Computed values

Calculations on a random distribution of titanium vacancies in TiAl2 (Cmmm, No. 65) (19% of Ti sites, equivalent to 6.2 per 100 total lattice sites) with PBEsol yield a typical distance from Ti to the nearest Ti of 2.94 Å, a typical distance from Ti to the nearest Al of 2.71 Å and a typical distance from Al to the nearest Al of 2.71 Å. Calculations on titanium atoms randomly occupying tantalum lattice sites in tantalum monocarbide (Fm-3m, No. 225) (6% of Ta sites, equivalent to 2.9 per 100 total lattice sites) with PBEsol yield a typical distance from Ti to the nearest Ti of 4.71 Å, a typical distance from Ti to the nearest Ta of 3.11 Å, a typical distance from Ti to the nearest C of 2.19 Å, a typical distance from Ta to the nearest Ta of 3.12 Å, a typical distance from Ta to the nearest C of 2.21 Å and a typical distance from C to the nearest C of 3.13 Å. With PBEsol, we obtain for silicon atoms randomly occupying titanium lattice sites in titanium disilicide (Fddd, No. 70) (36% of Ti sites, equivalent to 11.9 per 100 total lattice sites) (remark: the lattice partly rebuilt itself on relaxing; a cell changed shape, which a film might not allow; not fully relaxed) a typical distance from Ti to the nearest Ti of 3.17 Å, a typical distance from Ti to the nearest Si of 2.54 Å and a typical distance from Si to the nearest Si of 2.45 Å. Calculations on titanium atoms randomly occupying aluminum lattice sites in titanium trialuminide (I4/mmm, No. 139) (DO22 structure, 3.1 defects/100 lattice sites = 4% of Al positions) with PBEsol yield a typical distance from Ti to the nearest Ti of 3.32 Å, a typical distance from Ti to the nearest Al of 2.70 Å and a typical distance from Al to the nearest Al of 2.70 Å.